Computed values

According to PBE, YGaAl<sub>2</sub>N<sub>4</sub> (space group P3m1) (-3% [0001] uniaxial strain) has a mean transverse strain ε<sub>trans</sub> of 0.869 %. At the B3LYP level, SrY<sub>2</sub>Si<sub>2</sub> (space group P4mm) (+2% [001] uniaxial strain) shows a calculated electronic band gap of 1.07 eV. At the PET-OMat-S (machine-learned potential) level, RhCo4Ni (space group P3m1) (+0.75% uniaxial strain along [1-100]) shows a volume of 11.6 A^3/atom. At the r2SCAN level, ordered Hf<sub>0.5</sub>Ti<sub>0.5</sub>O<sub>2</sub> (space group Pmmm) shows a lattice parameter a of 3.098 angstrom, a b-axis lattice constant of 6.649 angstrom, a length of lattice vector c of 6.685 angstrom, a crystal density of 7.002 g/cc, an average nearest-neighbour interatomic distance of 2.001 angstrom and a minimum first-shell coordination distance d<sub>min</sub> of O of 1.964 angstrom. Experimentally, Hf0.5Ti0.5O2 (Pbcn) has a density of 7.21 g/cm³. At the CHGNet 0.3.0 (machine-learned potential) level, Ca<sub>2</sub>AlBiO<sub>6</sub> (space group Fm-3m) (pressurized to 6 GPa) shows a volume of 12.1 A^3/atom. According to HSEsol, a two-dimensional crystal of GeSb<sub>2</sub>Se<sub>2</sub>Te<sub>2</sub> (+1.2% in-plane biaxial strain) has a calculated min. direct gap of 0.784 eV. According to PBE+D3(BJ), InSbSe<sub>3</sub> (space group R3m) has a formation energy per atom of -0.39 eV per atom. At the PBEsol level, Li<sub>4</sub>NbCu<sub>3</sub>O<sub>8</sub> (space group C2/m) (under biaxial strain of +1.5% in the (001) plane) shows a volume of 9.6 A^3/atom. According to LAK, TiTaO4 (space group Cmmm) (at 10 GPa) has a density of states within about 0.2 eV of the Fermi energy of 0.404 states/eV per atom, a degree of spin polarisation around E<sub>F</sub> of 70.66 % and a highest spin magnetic moment among all atomic sites of 0.472 μB. According to PET-OMat-S (machine-learned potential), MnFe (space group P4/mmm) ((100) biaxial strain, ε<sub>∥</sub> = -4.5%, ε<sub>⊥</sub> = 0) has an energy relative to the unstrained structure of 46.29 meV atom⁻¹ and an average in-plane stress (tensile positive) of -15.83 GPa. According to HSE06@PBE, ordered LiTa<sub>0.5</sub>Nb<sub>0.5</sub>O<sub>3</sub> (space group R-3) has a calculated electronic band gap of 4.73 eV. At the EAM (force field) level, Co<sub>5</sub>PdNi<sub>4</sub> (space group P3m1) (under biaxial strain of -1.5% in the (0001) plane) shows an energy relative to the unstrained structure of 5.924 meV atom⁻¹ and an average in-plane stress (tensile positive) of -5.717 GPa.